DFT results

hydroxyl-terminated bixbyite Y2O3(111) with 3.1 bridging OH groups per square nanometer, surface Y atom (bonded to 6 O, and to Cl of the adsorbate; 1.4 Å below the adsorbate-free surface's top heavy atom) beside the adsorbed product of the step O-H* + TiCl4 → O-TiCl3* + HCl, θ = 0.52 nm⁻² by r2SCAN on r2SCAN+rVV10 geometries (remark: the product may have lower forms) -> net Bader charge of the yttrium atom in the ground state 2.22 e, q_Bader(Y) with the core hole (hole charge included) 2.52 e